MnFeCo3Ni3 in #115 by DFT (LDA) -> magnetization M 1.2 μB/atom